| crystal | space group | case | theory | remark | result |
|---|---|---|---|---|---|
| α-quartz SiO2 | P3221 | Zn on Si's site, net spin 0 μB at charge 0 and 1 μB at charge -1 | r2SCAN meta-GGA | the spin is unsure; a lower electronic state was found; such energies were too low in their lab check | vertical optical emission energy, conduction band to defect, charge 0 before capture 0.58 eV; vertical electron photoionization energy of the defect in charge state -1 6.26 eV; vertical emission energy for radiative capture of a hole by the defect in charge state -1 0.35 eV; vertical photoionisation energy for hole release from charge state 0 6.03 eV |
| gas-phase dissociation Si(nBu)F3⁺ → Si(nBu)F2 + F⁺ | - | - | ωB97M-V//ωB97X-D3(BJ) | not checked against measurements | dissociation energy D_0 14.24 eV |
| zinc-blende BP | F$\bar{4}$3m, No. 216 | Si$_{B}$ defect, q = +1 | r2SCAN meta-GGA | - | off-center displacement of Si 0.00 Å |
| fluorinated wurtzite ZnO(10-10), with 11.9 F per nm² | - | ligand transfer F* + SiCl(CH3)3 → Cl* + SiF(CH3)3, which hands Cl to a top Zn atom (originally bonded to 4 F and 1 O), 1.34 nm² cell | r2SCAN+rVV10 | the surface is metastable, as it has a lower form | Cl-Zn separation at the saddle point (bond formed in the reaction) 2.35 Å; Si-F separation at the saddle point (bond formed in the reaction) 1.96 Å; r(Si-Cl) at the TS, bond broken 2.54 Å; F–Zn distance at the saddle point, shorter of two bonds broken by the reaction 2.06 Å; F–Zn distance at the saddle point, longer of two bonds broken by the reaction 2.16 Å; minimum possible magnitude of the TS imaginary frequency 141 1/cm |
| nitrogen-doped polar orthorhombic HfO$_2$ (space group Pca2_1), N on 6.25% of anion sites, compensating V_O on 3.12% of O sites | - | stress-free Hf$_{32}$O$_{58}$N$_4$ supercell, uniform polarization switching with interchange of the polar and nonpolar layers | DFT-LDA | not checked against measurements | polarization reversal barrier 58.8 meV per formula unit; total energy change on polarization reversal with the dopant configuration frozen 40.6 meV per formula unit; switched charge density along c divided by two (P$_s$) 49.6 μC cm⁻² |
| reaction 3 IrCp(CO)2(g) + 5 SiH4(g) → Ir3Si5(s) + 3 CpH(g) + 6 CO(g) + 17/2 H2(g) | - | - | ωB97M(2) with measured sublimation enthalpies and rev-vdW-DF2's formation energy of the solid | the same calculation in ωB97M-V missed its lab check | reaction enthalpy ΔH at T = 298 K -1.04 eV |
| thermal ALD of Ru on Ru(0001) using RuCl4 and HCHO | - | doses: 10 Pa for 2 s then 100 Pa for 10 s, with 5 s purges | a mean-field microkinetic model on r2SCAN+rVV10//rev-vdW-DF2 (worse than guessing on published processes) | this model missed its lab check; the precursor may be bound too weakly, as this method favours another spin | low-temperature edge of the ALD window for temperatures scanned from 50 to 400 °C 275 °C; atomic layer deposition window, upper temperature (scanned 50–400 °C) 300 °C |
| Si$_{0.5}$Ge$_{0.5}$ (001) 2x1, clean, fully strained to Si, in-plane strain −2.0% | - | reaction As (adatom) + Si (top layer) → As (top layer) + Si (adatom) (an adatom's exchange into the top layer), periodic surface cell, 2.36 nm² | HSE06-D3(BJ)//r2SCAN+rVV10 | not checked against measurements; one random arrangement of the alloy | energy of reaction 0.31 eV; reaction energy to the product at the most stable site found -0.03 eV |
| single Cu adatom on Ni_1ML/Cu(111) (pseudomorphic) | - | - | transition-state theory on PBEsol | not checked against measurements; the added element's arrangement is assumed; only a scale, as the barrier is under 3 kT | k$_{hop}$ per path along the easiest direction (T = 25 °C) 1.7e+11 s⁻¹; k$_{hop}$ per path along the easiest direction (T = 100 °C) 2.8e+11 s⁻¹; k$_{hop}$ per path along the easiest direction (T = 250 °C) 5e+11 s⁻¹; k$_{hop}$ per path along the easiest direction (T = 400 °C) 6.9e+11 s⁻¹ |
| 4H-SiC | P6$_3$mc, No. 186 | Zn$_{Si}$ defect, 4H polytype, charge +1, spin 3/2, on the hexagonal site of Si, about C3v symmetry, nucleus: Zn with 4 C at 2.06 to 2.08 Å, part of the defect, 2.06 Å from the atom with the most spin | r2SCAN on HSE06 geometries | the isotropic part lacks core polarization | isotropic hyperfine coupling constant of ⁶⁷Zn -37.2 MHz; ⁶⁷Zn anisotropic hyperfine constant b (A∥ = a + 2b) -0.19 MHz |
| low-density amorphous InGaZnO$_4$ (5.24 g/cm³) | - | Zn atom (bonded to 5 O at 1.99 to 2.15 Å), defect-free quenched configuration #5 | r2SCAN meta-GGA | such values missed their lab check; a learned potential made the glass | ⁶⁷Zn quadrupole coupling C_Q (eQV_zz/h) 13.3 MHz; electric field gradient asymmetry parameter 0.26 |
| h-BN monolayer, free-standing, with a 21.8° tilt grain boundary of 5- and 7-membered rings with like-atom B-B bonds, and one Cd atom | - | - | r2SCAN+rVV10 | this method missed its lab check | −ΔE$_{ads}$ at the most stable site, relative to the free atom 0.24 eV; energy at the penetration transition state, referenced to the free atom 7.23 eV; energy of the Cd atom at its global minimum site, bulk Cd as reference 1.09 eV; formation energy of the pass-through transition state, referenced to bulk Cd 8.56 eV; energy of the lowest-energy site referenced to the adatom on the pristine sheet -0.06 eV; energy of the penetration transition state referenced to the adatom on the pristine sheet 7.41 eV |
| amorphous In-Ga-Zn oxide (In:Ga:Zn = 1:1:2) | - | O atom (bonded to 2 In and 2 Zn; 2.59 Å from the defect) at an O vacancy holding two H (charge 0; as two H on metals; the missing O was bonded to 3 In and 1 Zn; nearest metals In at 2.1 Å, Zn at 2.3 Å, In at 2.5 Å, In at 2.6 Å and Zn at 3.4 Å) | r2SCAN meta-GGA | such values missed their lab check; a learned potential made the glass; includes a lasting rearrangement of the glass | ¹⁷O quadrupole coupling constant (C_Q) 1.55 MHz; electric field gradient asymmetry parameter 0.48 |
| gas-phase reaction HfI(NMe2)3 → HfI(NMe2)2 + NMe2 | - | - | CCSD(T)//PBE0-D3(BJ) | not checked against measurements | bond dissociation energy at 298 K (as an enthalpy) 417.3 kJ mol⁻¹ |
| amorphous ternary oxide containing indium and gallium in a mole ratio of 1 to 5 | - | O atom (bonded to 3 Ga; 2.55 Å from the defect) at interstitial H (charge +1; as a hydroxyl; nearest metals Ga at 2.4 Å, Ga at 2.5 Å, In at 2.5 Å, Ga at 2.8 Å and Ga at 2.9 Å) | LAK on r2SCAN geometries | such values missed their lab check; a learned potential made the glass | ¹⁷O quadrupole coupling constant (C_Q) 5.38 MHz |
| layered hexagonal (held flat) Al0.75Sc0.25N with Ca on 4.17% of the cation sites and Zr on 4.17% of the cation sites | - | stress-free, one quasi-random Al32Sc12Zr2Ca2N48 cell | HSE06 on r2SCAN+rVV10 geometries | not checked against measurements | ΔE$_{VBM}$ with respect to the wurtzite phase (aligned at anion sites) 0.98 eV; LUMO level relative to the wurtzite phase's LUMO, aligned at the anions -0.33 eV |
| H elimination from adsorbed cyclo[C(CH$_2$CH$_3$)CH$_2$CH$_2$CH$_2$CH] to adsorbed cyclo[C(CH$_2$CH$_3$)CH$_2$CH$_2$CHCH] plus adsorbed H on the Si-terminated CoSi$_2$(111) surface | - | - | rev-vdW-DF2 | not checked against measurements | reaction energy for separately adsorbed reactants and products -0.08 eV |
| NH$_2$/NH-terminated amorphous Si$_3$N$_4$ (4.3 NH$_2$/nm², 4.3 NH/nm²) | - | reaction NH2* + AcOH → OAc* + NH3 (AcOH = acetic acid), simulation cell cross-section 1.16 nm² | r2SCAN+rVV10 | this method missed its lab check on barriers; an unconfirmed saddle; its edge-sharing tetrahedra may be unusually reactive; one patch of a glass that a learned potential made; the slab has a lower form | activation barrier relative to the adsorbed state 0.77 eV; energy of the transition state with respect to the separated reactants -0.25 eV |
| elementary step CHNH$_2$* + * → NH$_2$* + CH* on Mo(111) | - | - | harmonic transition-state theory on RPBE//rev-vdW-DF2 | - | log10 of the rate constant of the forward reaction in s⁻¹ at 200 °C 8.0; log10 of the rate constant of the forward reaction in s⁻¹ at 300 °C 8.9; log10 of the rate constant of the forward reaction in s⁻¹ at 400 °C 9.6; log10(k$_{rev}$/s⁻¹) at 300 °C, per site at unit coverages -2.3 |
| isolated neutral Mn–Tc diatomic system | - | positive sign corresponds to δ+ on Tc, lowest electronic state obtained | scalar-relativistic r2SCAN | - | dipole at 2 Å internuclear separation 0.70 D |
| aqueous acid attack by H$_3$O⁺ on cluster-modeled GeO$_2$ (GeCl$_3$-OGeH$_3$) with hydrolytic Ge-O bond rupture | - | 3 added explicit waters, c(etchant) = 1 mol/L, along the associative path | PBE0-D3(BJ)/SMD//B3LYP-D4 | this method missed its lab check; in ωB97M-V/SMD it lies below a neighboring minimum, so is no barrier from that side | relative free energy of the second transition structure (H transfer) at 25 °C, with the sum of the isolated reactants set to zero 60.2 kJ mol⁻¹; Gibbs free energy change at 25 °C from the isolated reactants to the third transition state (transfer of hydrogen) 59.9 kJ mol⁻¹ |
| monoclinic HfO$_2$ | - | Au$_{i}$ defect, charge +1, atom: O with 1 Au at 2.07 Å and 3 Hf at 2.15 to 2.22 Å, 2.1 Å from the defect | r2SCAN ΔSCF | such values missed their lab check | O 1s binding energy shift with respect to the corresponding site in the pristine bulk 0.72 eV; O 1s BE shift referenced to the mean over O sites in the pristine host 0.48 eV; initial-state O 1s binding-energy shift with respect to the corresponding site in the pristine crystal 1.24 eV; final-state term of the O 1s CLS (referenced to the equivalent site in the defect-free bulk) -0.52 eV |
| gas-phase dissociation isoprene → CH3CCH2 + C2H3 | - | parent molecule: 2-methyl-1,3-butadiene | PBE0-D3(BJ)//ωB97X-D3(BJ) | not checked against measurements | bond dissociation energy at 0 K 4.69 eV |
| Si2N2O on Si(001) | - | Si atom (bonded to 2 O at 1.59 to 1.62 Å and 2 N at 1.73 Å; bonded to the added O; 3.5 Å into the amorphous Si2N2O from the interface) at a Si dangling bond (backed by two N and one O) with added OH (charge 0; 3.9 Å into the amorphous Si2N2O from the interface) in a stack | PBEsol ΔSCF on HSE06 geometries | atoms' shifts narrowly missed their lab check; one small model of the interface; the frozen core made Si's shifts 12% too large in test molecules; includes this model's interface dipole | BE(Si 2p) − mean BE(Si 2p inside defect-free Si) 2.43 eV; initial-state Si 2p CLS vs. the mean line of the defect-free Si interior 0.73 eV; ΔBE(Si 2p), final-state term, w.r.t. mean line inside defect-free Si 1.70 eV |